GeBiSbSe4 (I-4m2) by PET-MAD-S 1.6 (machine-learned potential) => energy of formation -0.17 eV/atom
SnGe (P63/mmc) by PBEsol => energy of formation 0.16 eV/atom
TaPdGe (P4/nmm) by PBEsol => energy of formation -0.24 eV/atom
Sr2OF2 (Cmmm) by PBE (remark: doubtful: it includes the strain energy of another functional's geometry) => energy of formation -3.16 eV/atom
In2PBr (R3m) by PBE+D3(BJ) => energy of formation -0.23 eV/atom
Ba2SrSn3O9 (P-3m1) by MACE-MPA-0 (machine-learned potential) => energy of formation -2.33 eV/atom
WZrSi2 (Pmc21) by PBEsol (remark: doubtful: it includes the strain energy of another functional's geometry) => energy of formation -0.42 eV/atom
InGaP2 (P3m1) by PET-OMAD-S (machine-learned potential) => energy of formation -0.27 eV/atom